LAK gives Ta2NbRu3GeSi2 (Amm2) (remark: doubtful: it includes the strain energy of another functional's geometry) a ΔE_mix vs. P-62m Ta3Ru3GeSi2 and P-62m Nb3Ru3GeSi2 of -0.353 meV/atom.
HSE06 gives a germanium dopant on an aluminum site (8-fold site) in TiIr2RhAl4 (R-3m) (1 in 16) (remark: not the ground state; doubtful: it includes the strain energy of another functional's geometry) a ΔE_sub of 1.32 eV.
PBEsol predicts that CsCl-type CaPd (Pm-3m) has a near-Fermi-level density of states (DOS, window half-width ≈ 0.4 eV) of 0.377 states/eV per atom.
LDA predicts that Po2Bi2S (R-3m) has a lowest ω_opt(Γ) (< 0 if imaginary) of 39.90 cm⁻¹.
SG4 gives ZrIrGa2 (Cmcm) a near-Fermi-level density of states (DOS, window half-width ≈ 0.4 eV) of 0.477 states/eV per atom.
PBEsol gives the (100) surface of AgCu2Al4 (I4mm) (5.5 Å film) (remark: doubtful: the cells may differ in a second way, such as a distortion that only some of them made, so their differences needn't come from the stated change) an E_surf of 1.28 J/m2.
r2SCAN+rVV10 gives the (110) facet of RuPt (P4/mmm) (9.5 Å film) a near-Fermi-level density of states (DOS, window half-width ≈ 0.2 eV) of 1.364 states/eV per atom.
optB86b-vdW predicts that GeBi2S4 (R-3m) (remark: doubtful) has an orientationally averaged effective hole mass (harmonic average) of 0.431 m0.
r2SCAN0 gives a neutral bromine vacancy (site 3 of 3) in Sr4SbBr5 (C2/m) (30-atom cell) (remark: doubtful) a calculated max. energy gap near EF of 1.789 eV.
BLYP predicts that the (10-10) surface of HfCoAl (P-62m) (5.9 Å film) (remark: doubtful: it includes the strain energy of another functional's geometry) has an E_surf of 1.69 J/m2.
PET-OMAD-S (machine-learned potential) predicts that a neutral Pd vacancy (site 2 of 3) in Ca2Pd4Ga3Sb (P-4m2) (30-atom cell, from the pure elements) has a ΔEf of 1.54 eV.
r2SCAN gives Sc3Sb2Te (C2/m) a mean atomic volume of 25.5 Å³/atom.
PBEsol predicts that Sc5RhPd4 (P4/mmm) has a near-Fermi-level density of states (DOS, window half-width ≈ 0.4 eV) of 0.688 states/eV per atom.
optB88-vdW predicts that La4Ge3 (I-43d) (remark: doubtful) has a near-Fermi-level density of states (DOS, window half-width ≈ 0.4 eV) of 0.561 states/eV per atom.
LDA predicts that the (010) facet of HgGeSe (P2_1/m) (5.9 Å film) has an ionization potential (IP) of 5.03 eV.
optB86b-vdW predicts that SrScHfPt2 (I-4m2) has a near-Fermi-level density of states (DOS, window half-width ≈ 0.2 eV) of 0.878 states/eV per atom.